First-principles data

1. tetragonal Pt$_2$CuAl [P4/mmm, No. 123]: MACE-MPA-0 (machine-learned potential) volume per atom 14.1 A^3/atom
2. monoclinic ordered Al$_{1.5}$Ga$_{0.5}$S$_2$Se [Cm, No. 8]: DFT-r2SCAN volume per atom 24.7 A^3/atom
3. rhombohedral BaRhAl$_2$ [R$\bar{3}$m, No. 166]: PET-OMat-S (machine-learned potential) (remark: without LO-TO splitting) highest Γ-point phonon frequency 346 cm⁻¹
4. Rb2NaInCl4 [P2/m]: DFT-r2SCAN volume per atom 31.7 A^3/atom